First-principles data

* α-quartz SiO2, arsenic-oxygen pair (As_{Si}–O_{i}): HSE06 complex binding energy (isolated defects minus complex) for As_{Si}⁺ + O_{i}⁰ → (As_{Si}-O_{i})⁺ 0.09 eV, complex binding energy (isolated defects minus complex) for As_{Si}⁺ + O_{i}⁻ → (As_{Si}-O_{i})⁰ 1.96 eV, complex binding energy (isolated defects minus complex) for As_{Si}⁰ + O_{i}⁻ → (As_{Si}-O_{i})⁻ 3.54 eV
* Ba3CoSb2O9 (P63/mmc), (10-10) surface, ending in half a plane of Ba2Co2 over O: r²SCAN+U outward relaxation of surface Co atoms relative to the slab center -0.62 angstrom, outward relaxation of surface Ba atoms relative to the slab center -0.03 angstrom
* ferroelectric orthorhombic HfO2, lanthanum-scandium pair (La_{Hf}–Sc_{Hf}): PBE0 (remark: the host may rearrange around La_Hf–Sc_Hf(0)) (2-/0) transition level above the valence band 1.71 eV
* NiSbF (Pmmn), (100) surface, ending in NiSbF over NiSbF: r2SCAN outward relaxation of surface Ni atoms relative to the slab center -0.91 angstrom, outward relaxation of surface Sb atoms relative to the slab center 0.03 angstrom, outward relaxation of surface F atoms relative to the slab center 0.58 angstrom
* monoclinic BiO2 (C2/c), (20-1) slab, top layer half a layer of Bi, then 2 O, from the bulk band edges: r2SCAN electron affinity 4.38 eV
* Gd6IrO12 (R-3), (10-11) surface, ending in O over O and Gd, from the bulk band edges: r2SCAN valence band maximum below the vacuum level 5.81 eV
* orthorhombic Ba3SnTeS4 (Cmcm), tin-on-barium antisite, 4c site (0, 0.05, 0.25), most favorable growth conditions for this defect: r²SCAN+rVV10 with HSE06 band edges (remark: further charges may be stable; From another starting structure this defect rearranged the whole cell, so a lower form exists, its energies are upper limits, and its levels may be wrong) formation energy (charge +2, Fermi level at VBM) 0.15 eV, formation energy (charge +1, Fermi level at VBM) 0.25 eV, formation energy (charge 0, Fermi level at VBM) 0.64 eV
* monoclinic Cu2HgSnTe2Se2 (C2), (001) slab, top layer half a layer of Hg, then Te: r²SCAN+rVV10 direction-averaged surface stress (tensile positive) 0.3 N/m
* orthorhombic BeGeN2 (Pna21), nitrogen self-interstitial, in equilibrium with the competing phases the host would decompose into: r²SCAN with HSE06 band edges formation energy (charge -3, Fermi level at VBM) 18.44 eV
* tetragonal LaAlGe (I41md), dilute limit of Ga doping: r2SCAN (remark: it replaces Ge) solution energy E_sol at solute saturation -0.21 eV, volume change ΔV 2.4 Å³ per solute atom
* cubic RhSbS (P213), (110) slab, top layer S, then Rh, from the bulk band edges: r2SCAN electron affinity 4.23 eV
* monoclinic Ba2V2O7 (C2/m), (010) slab, top layer Ba, then 2 O, from the bulk band edges: r2SCAN electron affinity 1.44 eV
* C (Fd-3m), Sn on C's site next to a vacancy of C: HSE06 complex binding energy (isolated defects minus complex) for Sn_{C}⁰ + V_{C}²⁺ → (Sn_{C}-V_{C})²⁺ 9.22 eV, complex binding energy (isolated defects minus complex) for Sn_{C}⁰ + V_{C}⁺ → (Sn_{C}-V_{C})⁺ 9.49 eV, complex binding energy (isolated defects minus complex) for Sn_{C}⁰ + V_{C}⁰ → (Sn_{C}-V_{C})⁰ 9.56 eV, complex binding energy (isolated defects minus complex) for Sn_{C}⁰ + V_{C}⁻ → (Sn_{C}-V_{C})⁻ 9.53 eV, complex binding energy (isolated defects minus complex) for Sn_{C}⁰ + V_{C}²⁻ → (Sn_{C}-V_{C})²⁻ 11.22 eV
* cubic ZrOS, interstitial hydrogen atom, optimal growth conditions for forming the defect: r²SCAN with HSE06 band edges formation energy (E_F = E_g/2) 1.40 eV
* monoclinic Y4IrTe2Se (P2/m), (100) slab, top layer half a layer of TeSe, then Y: r²SCAN+rVV10 direction-averaged surface stress (tensile positive) 0.1 N/m
* cuprite (Cu2O), magnesium-zinc pair (Mg_{Cu}–Zn_{Cu}): r2SCAN (remark: the host may rearrange around Mg_Cu–Zn_Cu(+1); the host may rearrange around Mg_Cu–Zn_Cu(0)) (0/+) donor level above the valence band 0.14 eV
* triclinic Sc2V3O8 (P-1), (001) slab, top layer Sc, then 2 O: r²SCAN+U E_surf 1.71 J/m2
* rhombohedral SnGeTe2 (R3m), tin-site vacancy, optimal growth conditions for forming the defect: r²SCAN+rVV10 with HSE06 band edges (remark: Its formation energy is below zero at every Fermi level, so either the crystal takes up this defect in bulk, or a competing phase that would limit it isn't listed) formation energy (E_F = E_g/2) -0.51 eV
* tetragonal Cu2InAlS4 (I-4): r²SCAN with HSE06 band edges p-type Fermi-level pinning energy relative to the valence band maximum -0.10 eV, n-type doping limit below the CBM 0.49 eV
* orthorhombic YCuO3 (Pbcm): r2SCAN energy above the convex hull 8 meV per atom, cohesive energy 5.61 eV per atom, mass density 5.52 g/cm^3
* rhombohedral Ba3Lu4O9 (R32), lutetium-on-barium antisite, Wyck. 3a, frac. coords. 0 0 0, most defect-favoring growth limit: r²SCAN with HSE06 band edges (remark: The perfect crystal gains by a distortion that a defect or a carrier set off in another calculation, so it is probably unstable at 0 K, and these numbers are for the undistorted form; From another starting structure this defect rearranged the whole cell, so a lower form exists, its energies are upper limits, and its levels may be wrong) formation energy (E_F = E_g/2) 0.53 eV
* La3Ir0.25Sb0.75O7 (Cmcm), random alloy: r2SCAN alloy formation energy relative to the end members 1.4 meV per atom, interaction parameter of mixing Ω_mix 0.085 eV per shared site, total spin moment per atom 0.00 μB/atom, mass density 6.76 g/cm^3, relative excess volume V^E/V_Vegard 0.2 %
* tetragonal CuHg2AlS4 (I-4), (110) slab, top layer half a layer of CuHg, then S, from the bulk band edges: r2SCAN valence band maximum below the vacuum level 6.21 eV
* Ca19Ag8N7 (Fm-3m), (100) surface, ending in Ag4N over 5 Ca: r2SCAN outward relaxation of surface N atoms relative to the slab center -0.03 angstrom, outward relaxation of surface Ag atoms relative to the slab center -0.38 angstrom
* rhombohedral Mn5Al8, (11-20) slab, top layer 2 Al, then Mn2Al2: r2SCAN E_surf 1.37 J/m2
* 2H-AlN, carbon substituting for nitrogen: r2SCAN (remark: C_N(+4) may not be converged) (+/4+) transition level above the valence band -0.43 eV
* orthorhombic Sr5Al2Sb6 (Pnma), strontium-site vacancy, Wyckoff position 8d at (0.17, 0.02, 0.46), chemical potential limit that minimizes the defect formation energy: r²SCAN+rVV10 with HSE06 band edges (remark: further charges may be stable) formation energy (E_F = E_g/2) 0.83 eV
* monoclinic Ca2Ta2O7 (C2/m), tantalum-on-calcium antisite, optimal growth conditions for forming the defect: r²SCAN with HSE06 band edges formation energy (charge +3, Fermi level at VBM) -10.27 eV, formation energy (charge +2, Fermi level at VBM) -6.41 eV, formation energy (charge +1, Fermi level at VBM) -1.50 eV, formation energy (charge 0, Fermi level at VBM) 3.48 eV, formation energy (charge -1, Fermi level at VBM) 8.59 eV
* monoclinic MoTe2O7 (P21/c), (001) slab, top layer O, then MoO2: r2SCAN outward relaxation of surface O atoms relative to the slab center 0.13 angstrom
* Sr0.905Ba0.095TiO3 (Pm-3m), chemically disordered alloy: r2SCAN alloy formation energy relative to the end members 0.7 meV per atom, interaction parameter of mixing Ω_mix 0.038 eV per shared site, mass density 5.19 g/cm^3, relative excess volume V^E/V_Vegard 0.4 %
* C16H20Cl2FeMnN6O2 (P-1), (010) surface, ending in H over N: r²SCAN+rVV10 atom-projected moment m of the Mn atoms closest to the surface 4.26 Bohr magnetons
* monoclinic InGaZnO4 (P2/m), gallium-vacancy pair (Ga_{Zn}–V_{In}), ordered alloy: HSE06 (remark: Ga_Zn–v_In(+2) can rearrange into a lower defect; the host may rearrange around Ga_Zn–v_In(+2); a lower state of Ga_Zn–v_In(+2) may be missing; Ga_Zn–v_In can rearrange into a lower defect; the host may rearrange around v_In(0)) complex binding energy (isolated defects minus complex) for E_F at the VBM 0.57 eV